Calculated properties

* bare W(110), dimethylbis(methylcyclopentadienyl)hafnium adsorbed on a full inhibitor layer of (dimethylamino)trimethylsilane (bound by SiMe3(NMe2) → SiC5H14N* + ½ H2; 2.0 per nm²), less one molecule per cell,, 1.48 nm² cell: r2SCAN+rVV10 shortest adsorbate–surface Hf–W distance (Hf of the adsorbate, W of the surface) 2.87 Å, shortest adsorbate–surface C–W distance (C of the adsorbate, W of the surface) 2.20 Å, precursor Hf height relative to the top of the undisturbed layer (highest heavy atom) -2.3 Å, net molecular charge in the adsorbed state (Bader partitioning) -1.34 e
* TiN(111), with a full layer of F in the places of the next N, MoCl5 adsorbed, 0.93 nm² cell: transition-state theory on optB88-vdW//r2SCAN+rVV10 (remark: not checked against measurements) Arrhenius Ea for molecular desorption at 250 °C 0.65 eV, log10 of the first-order rate constant for molecular desorption in s⁻¹ at 150 °C 9.2, log10 of the first-order rate constant for molecular desorption in s⁻¹ at 250 °C 10.7, log10 of the first-order rate constant for molecular desorption in s⁻¹ at 350 °C 11.7, log10 of the first-order rate constant for molecular desorption in s⁻¹ at 450 °C 12.4
* a-HfO2 (6.7 OH/nm²), reaction [C4H9S]* + GaMe3 → Me* + [C4H9S]GaMe2 (GaMe3 = trimethylgallium) at a full inhibitor layer of butanethiol (bound by BuSH + OH* → C4H9S* + H2O; 3.3 per nm²), 10 Pa gas pressure, 1.19 nm² cell: transition-state theory on HSE06-D3(BJ)//r2SCAN+rVV10 (remark: not checked against measurements; from a constrained structure, not a true saddle; one patch of a glass that a learned potential made; the products lie above the transition state; with estimated vibrations) log10[k(250 °C)/s⁻¹] for the adsorbed precursor state reacting 0.3
* amorphous SiO2 with 4.1 OH per nm², MoO2Cl2 adsorbed on a full inhibitor layer of octylphosphonic acid (bound by OctPO3H2 + OH* → PC8H18O3* + H2O; 4.1 per nm²), less one molecule per cell,, 1.45 nm² cell: transition-state theory on optB88-vdW//r2SCAN+rVV10 (remark: not checked against measurements; one patch of a glass that a learned potential made; the reference layer relaxed to a lower form; the slab has a lower form; with estimated vibrations) log10 of the first-order rate constant for molecular desorption in s⁻¹ at 250 °C 12.7
* bare Ru(10-10) surface, reaction MoOCl4 → MoOCl3* + Cl*, 10 Pa gas pressure, 0.92 nm² cell: transition-state theory on optB88-vdW//r2SCAN+rVV10 (remark: r2SCAN+rVV10 missed its lab check on sticking probabilities; a bond of the adsorbed molecule is much longer than in the gas; its electronic state is in doubt; other bonds change too; r2SCAN+rVV10's magnetism here may be an artefact) log10 of net reaction events per site per second at 150 °C, disregarding competing reactions 4.2, log10 of net reaction events per site per second at 250 °C, disregarding competing reactions 4.2, log10 of net reaction events per site per second at 350 °C, disregarding competing reactions 4.1, log10 of net reaction events per site per second at 450 °C, disregarding competing reactions 4.1